NiPd2Zn (space group P4/mmm, tetragonal), element: Pd; r2SCAN, initial state alone; site-averaged Pd 3d5/2 BE (initial-state approximation) 335.62 eV; span of 3d5/2 core-level energies over all palladium sites without final-state effects 0.00 eV